Calculated properties

compound & symmetry & case & method & result \\
\hline
tetragonal BrCa₂H₂I & P4mm & - & HSEsol & electron effective mass 0.54 m₀ \\
Ba3PtO4 & I4/mmm & +1% biaxial strain in the (001) plane & HSE06 & volume per atom 18.4 Å3/atom \\